Calculated properties

pyridine adsorbed on bare TiN(111), ending in Ti, non-dissociative adsorption, θ = 1.08 nm⁻²; r²SCAN+rVV10 (remark: may include a change of the slab's magnetic state; the slab's magnetism is unchecked; the slab's magnetism is probably much exaggerated); shortest interfacial C-Ti bond, adsorbate C to substrate Ti 2.30 Å; shortest interfacial N-Ti bond, adsorbate N to substrate Ti 2.10 Å; maximum change in C–C bond length upon adsorption 0.150 Å; largest change in C-N bond length on adsorption 0.143 Å